At the TASK level, near-interface H interstitial in SiO2/Si(110) (Δz = 2.2 Å into Si from interface 1, 2 Si bonded in the +1 state, 1 Si in the -1 state) (remark: one site in one model; one charge is only metastable; the same calculation in HSE06 missed its lab check) shows a thermodynamic transition level ε(+1/0) relative to the Si valence band maximum of 1.07 eV.